Simulation summary

| crystal | system | theory | remark | ⁶⁷Zn NMR quadrupolar coupling parameter C_Q [MHz] | asymmetry parameter η of the electric field gradient tensor |
|---|---|---|---|---|---|
| amorphous InGaZnO4 | Zn atom (bonded to 3 O; to 4 O without the defect; 1.96 Å from the defect) at an O vacancy (charge 0; the missing O was bonded to 1 In and 3 Zn; nearest metals In at 1.5 Å, Zn at 2.0 Å, Zn at 2.1 Å, Zn at 2.2 Å and Ga at 3.9 Å) | DFT-r2SCAN | such values missed their lab check; a learned potential made the glass | 18.1 | 0.33 |